Calculated properties

Q: What does rev-vdW-DF2 give for the surface reaction CH2C(C)O* + O* ⟶ CHC(C)O* + OH* on the Mo(321) slab (remark: this method missed its lab check)?
A: The energy barrier measured from the isolated adsorbed reactants is 1.29 eV.

Q: What does rev-vdW-DF2 give for the surface reaction CH3C(C)O* + O* ⟶ CH2C(C)O* + OH* on the Ru(10-15) slab (remark: this method missed its lab check)?
A: The energy barrier measured from the isolated adsorbed reactants is 1.31 eV.